Calculations on a cubic GaN (110) slab model (rock salt, Fm-3m, 12 cation layers, no substrate) (zero adsorbate coverage) with r2SCAN on r2SCAN+rVV10 geometries (remark: not checked against measurements; the film's outer layers changed phase; it may have no barrier to the lower form; only metastable) yield a surface excess energy per unit area relative to the parent crystal, averaged over both sides of 1.466 J/m^2. Calculations on a free-standing Hf0.5Zr0.5O2 slab (parent phase: polar orthorhombic Pca21, orientation: (101), cation layers: 8) (polar axis along c, alternating Hf/Zr layers, 3 extra O per 37 Å² on each face, bound as peroxide) with r2SCAN on r2SCAN+rVV10 geometries (remark: not checked against measurements; includes the effect of the field from its faces' net charge) yield a surface excess energy per unit area relative to the parent crystal and gaseous O2 at 0 K, averaged over both sides of 2.326 J/m^2 and a relative energy ΔE taking the bulk m-phase (P21/c) and isolated O2 at 0 K as zero of 722.6 meV per cation.